{"formula": "pristine Mo(110)", "case": "surface Mo atom (bonded to 10 Mo, and to N of the adsorbate; 0.1 Å above the adsorbate-free surface's top heavy atom; one of 4 alike) beside the adsorbed product of the step N2H4 → NH2* + NH2* (N2H4 dissociates at its N-N bond), surface coverage 0.89 nm⁻²", "xc": "r2SCAN on r2SCAN+rVV10 geometries", "remark": "the product may have lower forms", "initial-state Bader charge of Mo (no core hole) [e]": 0.27, "Bader charge on Mo in the core-hole state, including the charge of the hole [e]": -0.17, "range of initial-state Mo 3d5/2 core-level shifts among like atoms (max − min) [eV]": 0.08}